Task: estimate the HSE06 result for Mg2Cd2SeS3 in P1 (remark: doubtful: it includes the strain energy of another functional's geometry).
Answer: mixing energy relative to MgCdS2 and MgCdSe2 in the P1 structure 3.388 meV/atom